First-principles data

compound, symmetry, functional, remark, energy relative to the composition-weighted average of CdS and CdSe in their Fm-3m forms [meV/atom]
Cd2SeS, P4/mmm, WC, doubtful: it includes the strain energy of another functional's geometry, 16.14